DFT (PBEsol) gives rhombohedral La2Al17 (R-3m, No. 166) a bulk modulus of 78 GPa.
r2SCAN meta-GGA predicts that orthorhombic Mo3MnB4 (Pmm2, No. 25) has a bulk modulus of 290 GPa.
r2SCAN meta-GGA predicts that Pt5ZnAs (P4/mmm) has a bulk modulus of 215 GPa.
r2SCAN meta-GGA predicts that tetragonal CaMn2Ge2 (I4/mmm, No. 139) has a bulk modulus of 67 GPa.
r2SCAN meta-GGA gives tetragonal CaLaAlO4 (I4mm, No. 107) a bulk modulus of 169 GPa.
r2SCAN meta-GGA predicts that monoclinic Mo5C2 (C2/c, No. 15) has a bulk modulus of 298 GPa.
r2SCAN meta-GGA predicts that Pd8InSb2 (C2/m) has a bulk modulus of 140 GPa.
r2SCAN meta-GGA predicts that orthorhombic HfW15Ru48 (Fmm2, No. 42) has a bulk modulus of 326 GPa.
DFT (PBEsol) gives tetragonal Ba15CuHf16O48 (I4mm, No. 107) a bulk modulus of 165 GPa.
r2SCAN+rVV10 predicts that rhombohedral potassium metathioborate (R-3c, No. 167) has a bulk modulus of 21 GPa.
r2SCAN+U predicts that monoclinic MgNiSi2O6 (C2/c, No. 15) has a bulk modulus of 134 GPa.
r2SCAN+rVV10 predicts that rhombohedral Ba3W2O9 (R-3c, No. 167) has a bulk modulus of 85 GPa.
r2SCAN+rVV10 predicts that rhombohedral NiB4 (R-3m, No. 166) has a bulk modulus of 260 GPa.
r2SCAN meta-GGA predicts that hexagonal LaPdHg (P-62m, No. 189) has a bulk modulus of 82 GPa.
r2SCAN meta-GGA gives orthorhombic MnPd2 (Pnma, No. 62) a bulk modulus of 154 GPa.
r2SCAN+rVV10 gives Bi24WSb7Te48 (Cm) a bulk modulus of 25 GPa.
r2SCAN meta-GGA predicts that trigonal Ti4TaGe3 (P-31m, No. 162) has a bulk modulus of 149 GPa.
r2SCAN meta-GGA gives hexagonal Tm2Co3Si (P63/mmc, No. 194) a bulk modulus of 117 GPa.
r2SCAN+rVV10 gives rhombohedral TlBi2Se4 (R-3m, No. 166) a bulk modulus of 39 GPa.
r2SCAN+rVV10 predicts that Sc3Ni6Ge2 (Im-3m) has a bulk modulus of 143 GPa.
r2SCAN+rVV10 predicts that monoclinic Ag2ZnSiSeS3 (Cm, No. 8) has a bulk modulus of 69 GPa.
r2SCAN meta-GGA predicts that monoclinic Na7Sr8Mn8SnH48 (Cm, No. 8) has a bulk modulus of 35 GPa.
r2SCAN+rVV10 gives BiCoO(AsO4) (P-1) a bulk modulus of 78 GPa.
r2SCAN meta-GGA predicts that Ba2Ru7O18 (P-1) has a bulk modulus of 134 GPa.